Computed values

- Ti-Cr-Al compound Ti$_{3}$Cr$_{8}$Al [#160]: r2SCAN meta-GGA width of the hyperbolic region 0.00 eV, mean imaginary part of the interband dielectric function from 800 to 2500 nm 54